First-principles data

HfSrP$_2$ in R$\bar{3}$m | DFT-r2SCAN | shear modulus μ: 57 GPa | Young's modulus: 140 GPa
Zr4Co7Ge6 in Im-3m | DFT-r2SCAN | shear modulus μ: 107 GPa | Young's modulus: 263 GPa
Sc$_5$TeSe$_4$ in Immm | DFT-r2SCAN | shear modulus μ: 41 GPa | Young's modulus: 106 GPa
NbHf$_2$C$_3$ in P$\bar{3}$m1 | DFT-r2SCAN | shear modulus μ: 208 GPa | Young's modulus: 496 GPa
IrNi$_3$ in I4/mmm | DFT-r2SCAN | shear modulus μ: 109 GPa | Young's modulus: 285 GPa
MnScSi in P$\bar{6}$2m | DFT-r2SCAN | shear modulus μ: 74 GPa | Young's modulus: 176 GPa
zinc blende indium monophosphide in F$\bar{4}$3m | DFT-r2SCAN | shear modulus μ: 34.3 GPa | Young's modulus: 88.2 GPa [observed: shear modulus 34 GPa, Young's modulus 93.8 GPa (zincblende, isotropic polycrystal average)]
Hf$_{11}$N$_{12}$ in P$\bar{1}$ | r2SCAN+rVV10 | shear modulus μ: 179 GPa | Young's modulus: 440 GPa
Mg$_2$Sc$_6$O in Fm$\bar{3}$m | DFT-r2SCAN | shear modulus μ: 44 GPa | Young's modulus: 108 GPa
NiTa$_2$S$_6$ in C2/m | r2SCAN+rVV10 | shear modulus μ: 27 GPa | Young's modulus: 68 GPa
palladium monoselenide in P4$_2$/mbc | DFT-r2SCAN | shear modulus μ: 25 GPa | Young's modulus: 68 GPa
NdSe2 in P21/c | r2SCAN+rVV10 | shear modulus μ: 42 GPa | Young's modulus: 105 GPa